Ga_Hf substitutional defect in amorphous Hf₄₁Si₁₁N₄₈, mean over sites / DFT (r2SCAN) (remark: not checked against measurements; a learned potential made the glass; some hops end in hardly any well; sites were chosen for an easy hop of the host's atom) / migration barrier into a neighboring Hf vacancy: 0.56 eV